First-principles data

With LDA, we obtain for Sn substituting for Bi in AgBiF4 (space group I41md) (1 in 4) (remark: doubtful) a total magnetization of the cell of 0.333 Bohr magnetons and a maximum local spin moment of 0.227 Bohr magnetons.
Calculations on tetragonal BaOsP<sub>2</sub>Rh (space group I-4m2) with HSE06 yield a cell volume per atom of 19.8 Å³ per atom.
Calculations on the (010) face of monoclinic BiRhSr (space group P2<sub>1</sub>/m) (slab thickness = 9.0 Å) with SG4 yield a mean density of states in a window of roughly ±0.2 eV centred on E<sub>F</sub> of 0.745 states/eV per atom.
Calculations on the (010) face of orthorhombic MgO<sub>3</sub>V (space group Cmcm) (slab thickness = 20.3 Å) with MS1 yield a total magnetic moment per atom of 0.20 Bohr magnetons per atom.
Calculations on the (110) face of tetragonal InNbZr<sub>2</sub> (space group P4/mmm) (slab thickness = 5.0 Å) with rMS-RPBEl (remark: doubtful: it includes the strain energy of another functional's geometry) yield a surface energy of 1.57 J m-2.
Calculations on the (11-20) face of rhombohedral CHfSZr (space group R3m) (slab thickness = 8.4 Å) with PBEsol yield an electron work function of 3.54 eV.
Calculations on a (11-20)-oriented film of PdScSi (around 11 Å in thickness, indices relative to the ordered structure's axes, outermost Pd exchanged for Ag) with HSE06 yield an electron work function of 4.40 eV.
Calculations on tetragonal ScTeY (space group P4/nmm) with PET-OMat-S (machine-learned potential) yield an E<sub>form</sub> of -0.91 eV per atom.
With r2SCAN+rVV10, we obtain for tetragonal Ni<sub>5</sub>Pt (space group P4/mmm) an E<sub>form</sub> of 0.01 eV per atom.
Calculations on trigonal AgAl<sub>3</sub>Au<sub>2</sub>Sc<sub>3</sub> (space group P31c) with HISS yield a cell volume per atom of 18.4 Å³ per atom.
Calculations on the (11-20) surface of Rb2NaIrCl6 (space group P-3m1) (7.0 Å film) with HSE06 yield a conduction band minimum below the vacuum level of 2.54 eV.
With r2SCAN+D3(BJ), we obtain for the (10-10) face of rhombohedral ordered ScTe<sub>0.5</sub>Se<sub>0.5</sub> (space group R-3m) (slab thickness = 11.4 Å) an electron work function of 3.73 eV.
Calculations on monoclinic AlBGaP<sub>3</sub> (space group Cm) with r2SCAN+D4 yield a calculated largest E<sub>g</sub> near the Fermi energy of 1.106 eV and a calculated energy gap between occupied and unoccupied states of 1.106 eV.
Calculations on the (11-20) surface of InGaNAs (space group R3m) (7.4 Å film) with HISS yield a calculated band gap of 1.14 eV.
With TASK, we obtain for tetragonal AlGaSe<sub>4</sub>Sr (space group P4/nbm) an effective mass of electrons of 0.33 m0.
Calculations on the (110) surface of Fe2Ir (space group C2/m) (7.9 Å film) with r2SCAN yield a surface energy of 2.79 J m-2.